First-principles data

[HSE06] Mg8In (space group I4/mmm, no. 139), neutral magnesium vacancy (next to 2 In and 10 Mg), 27-atom supercell, Mg-rich conditions (remark: doubtful: it includes the strain energy of another functional's geometry): defect formation energy = 0.83 eV
[r2SCAN+rVV10] CaPd2Sn (space group P63/mmc, no. 194), neutral calcium interstitial, 32-atom supercell, referenced to the pure elements: defect formation energy = 0.32 eV
[BEEF-vdW] Sr2RhNi3Sb4 (space group P-4m2, no. 115), neutral nickel vacancy (5-fold site), 30-atom supercell, referenced to the pure elements (remark: doubtful: it includes the strain energy of another functional's geometry): defect formation energy = 0.50 eV
[HSE06] Hf2InN (space group R3m), neutral Hf-on-In antisite, 28-atom cell, from the pure elements (remark: doubtful: it includes the strain energy of another functional's geometry): defect formation energy = 0.82 eV
[r²SCAN] Ba2Au3Sn4As (space group P-4m2, no. 115), neutral arsenic-on-tin antisite (site 3 of 3), 30-atom supercell, referenced to the pure elements: defect formation energy = 0.24 eV
[SOGGA] B8N3P4As (space group Pmm2, no. 25), neutral boron-on-arsenic antisite, 64-atom supercell, referenced to the pure elements (remark: doubtful: it includes the strain energy of another functional's geometry): defect formation energy = 0.14 eV
[BEEF-vdW] MnRuCoGa (space group F-43m, no. 216), neutral ruthenium-on-cobalt antisite, 32-atom supercell, referenced to the pure elements (remark: doubtful: it includes the strain energy of another functional's geometry): defect formation energy = -0.13 eV
[HSE06] ZrTiSnS6, neutral zirconium-on-tin antisite in a sheet, 36-atom supercell, referenced to the pure elements (remark: doubtful: it includes the strain energy of another functional's geometry): defect formation energy = -4.34 eV
[r²SCAN] BaVAsO6 (space group P312, no. 149), neutral arsenic interstitial, 27-atom supercell, referenced to the pure elements: defect formation energy = 1.81 eV
[r²SCAN] HfCoSn (space group P-62c, no. 190), neutral tin-on-cobalt antisite (9-fold site), 36-atom supercell, referenced to the pure elements: defect formation energy = 4.00 eV
[TM] Ca5Y3S8 (space group R-3m), neutral N interstitial, 32-atom cell, from the pure elements (remark: doubtful: it includes the strain energy of another functional's geometry): defect formation energy = 0.81 eV
[r²SCAN] ScNi4As2 (space group P42/mnm, no. 136), neutral nickel vacancy, 28-atom supercell, referenced to the pure elements: defect formation energy = 0.70 eV
[PBEsol] Mg4Pt2PdAg (space group R-3m, no. 166), neutral palladium vacancy, 32-atom supercell, referenced to the pure elements: defect formation energy = 1.21 eV
[SOGGA] Ba2CaSnTe4 (space group P2/m, no. 10), neutral tellurium vacancy (next to 3 Ba, 2 Ca and 1 Sn), 32-atom supercell, referenced to the pure elements (remark: doubtful: it includes the strain energy of another functional's geometry): defect formation energy = 3.51 eV
[r2SCAN+rVV10] Ta5Cr (space group Cmmm), neutral Ta vacancy (site 1 of 3), 24-atom cell, Ta-rich: defect formation energy = 4.21 eV
[HSE06] WRuGe2 (space group Fm-3m, no. 225), neutral ruthenium vacancy, 32-atom supercell, referenced to the pure elements (remark: doubtful: it includes the strain energy of another functional's geometry): defect formation energy = 1.20 eV
[PBEsol] Sr3Bi2 (space group R-3c), neutral Xe interstitial, 30-atom cell, Bi-rich: defect formation energy = 1.23 eV
[r²SCAN] ordered Sn0.125Ge0.125Si0.75 (space group Pmm2, no. 25), neutral tin vacancy, 32-atom supercell, referenced to the pure elements: defect formation energy = 2.62 eV
[LDA] ordered Ga0.25Al0.75Sb (space group I-42m, no. 121), neutral antimony-on-gallium antisite, 32-atom supercell, referenced to the pure elements (remark: doubtful: it includes the strain energy of another functional's geometry): defect formation energy = 1.33 eV
[MACE-MPA-0 (machine-learned potential)] La4Pt3Au (space group Pmm2), neutral La vacancy (next to 7 Pt), 32-atom cell, from the pure elements: defect formation energy = 2.83 eV
[MACE-MPA-0 (machine-learned potential)] MgCdZnO3 (space group P63mc, no. 186), neutral cadmium vacancy, 48-atom supercell, referenced to the pure elements: defect formation energy = 3.51 eV
[MACE-MPA-0 (machine-learned potential)] GaAl6P2As5 (space group R3m), neutral As vacancy (site 3 of 5), 42-atom cell, from the pure elements: defect formation energy = 3.33 eV
[r²SCAN] V3Mo2Pd (space group P4/mmm, no. 123), neutral molybdenum-on-vanadium antisite (next to 4 Mo, 4 Pd and 6 V), 24-atom supercell, referenced to the pure elements: defect formation energy = 0.57 eV
[r2SCAN+rVV10] Ag12CuIn3 (space group P4/mmm, no. 123), neutral indium interstitial, 32-atom supercell, referenced to the pure elements (remark: doubtful: it includes the strain energy of another functional's geometry): defect formation energy = 2.64 eV